Simulation summary

According to PBE0-D3(BJ)//ωB97X-D3(BJ), the gas-phase dissociative ionization e⁻ + Ir(hfac)(cod) → Ir(hfac)⁺ + cod + 2 e⁻ (cod: 1,5-cyclooctadiene, hfac: hexafluoroacetylacetonato) (remark: not checked against measurements) has a 0 K thermochemical limit for the reaction of 13.12 eV.

According to ωB97M-V//r²SCAN+rVV10, the reaction GeH4(g) + H* → GeH3* + H2(g) (exchange with a surface group; the molecule's Ge atom gives one of its own H atoms to the leaving group, and takes the surface's) at a surface Si atom on H-covered Si₀.₇₅Ge₀.₂₅(001)-(2×1) under −1.0% epitaxial strain, commensurate with Si (surface cell area 2.36 nm²) (remark: not checked against measurements; one random arrangement of the alloy; other bonds change too) has a reaction energy from separated reactants to separated products of -0.25 eV, an energy of the adsorbed products relative to the separated reactants, before desorption of -0.31 eV and an energy required to desorb the gaseous product of 0.06 eV.